Simulation summary

Calculations on ScLiSe2 (space group P-3m1) with r²SCAN yield a V/N of 20.6 Å³/atom. Calculations on BaSrMgB2S6 (space group Cm) with r²SCAN yield a V/N of 21.9 Å³/atom. Calculations on CaOCl (space group C2/m) with r2SCAN+D3(BJ) yield a V/N of 19.2 Å³/atom. With N12, we obtain for Rb2NaAsF6 (space group Fm-3m) a V/N of 16.1 Å³/atom. Calculations on KAg2PO3S (space group Cm) with SevenNet-l3i5 (machine-learned potential) yield a V/N of 17.1 Å³/atom. Calculations on VWTaRu (space group F-43m) with OFR2 yield a V/N of 14.9 Å³/atom. Calculations on Si5CGe4 (space group R3m) (-2% uniaxial strain along [0001]) with GFN1-xTB (tight binding) yield a V/N of 20.4 Å³/atom. Calculations on HgZn3S2Se2 (space group Pm) (uniaxial [100] strain of +1%) with HSE yield a V/N of 23.1 Å³/atom.